Re2PtC (space group P-6m2) / r²SCAN / density ρ: 19.22 g/cm3 / formation energy ΔE_cp relative to the most competing phases: 239 meV/atom / cohesive energy E_c: 7.04 eV per atom / D(E_F): 0.66 per eV per atom
Hg3SbS4Cl (space group P63mc) / r²SCAN / density ρ: 6.26 g/cm3 / formation energy ΔE_cp relative to the most competing phases: 20 meV/atom / cohesive energy E_c: 2.25 eV per atom
Ti6C (space group P-3m1) / r²SCAN / density ρ: 4.55 g/cm3 / cohesive energy E_c: 5.38 eV per atom / D(E_F): 0.722 per eV per atom
Ag3AsI6 (space group P-3) / r2SCAN+rVV10 / density ρ: 5.41 g/cm3 / formation energy ΔE_cp relative to the most competing phases: 11 meV/atom / cohesive energy E_c: 2.36 eV per atom
GaO(OH) (space group R3m) / r2SCAN+D4 / density ρ: 4.90 g/cm3 / formation energy ΔE_cp relative to the most competing phases: 29 meV/atom; vs expt.: GaO(OH) (orthorhombic, Pnma): density = 5.2 g/cm³
V3Fe3H (space group P4/mmm) / r²SCAN / density ρ: 6.87 g/cm3 / formation energy ΔE_cp relative to the most competing phases: 48 meV/atom / cohesive energy E_c: 4.45 eV per atom / D(E_F): 0.42 per eV per atom
Lu3ScBi4 (space group Pm-3m) / r²SCAN / density ρ: 9.99 g/cm3 / formation energy ΔE_cp relative to the most competing phases: 8 meV/atom / cohesive energy E_c: 4.15 eV per atom / D(E_F): 0.12 per eV per atom
GaZnNa2H2 (space group R3m) / r²SCAN / density ρ: 3.01 g/cm3 / cohesive energy E_c: 2.01 eV per atom / D(E_F): 0.21 per eV per atom
O2-CoLiO2 (space group P63mc) / r2SCAN+U / density ρ: 5.06 g/cm3 / formation energy ΔE_cp relative to the most competing phases: 22 meV/atom; vs expt.: CoLiO2 (α-NaFeO2 type, R-3m): density = 5.1 g/cm³ (theoretical (X-ray) density)
Sc3CSb (space group Pm-3m) / r²SCAN / density ρ: 4.84 g/cm3 / D(E_F): 0.587 per eV per atom
VO3H2 (space group Pmc21) / r2SCAN+rVV10 / density ρ: 3.37 g/cm3 / formation energy ΔE_cp relative to the most competing phases: 7 meV/atom / cohesive energy E_c: 4.89 eV per atom; vs expt.: VO3H2 (duttonite, C2/c): density = 3.24 g/cm³ (calculated from X-ray cell)
Sn5SiO4(PO4)2 (space group P21) / r2SCAN+rVV10 / density ρ: 4.85 g/cm3 / formation energy ΔE_cp relative to the most competing phases: 42 meV/atom / cohesive energy E_c: 5.20 eV per atom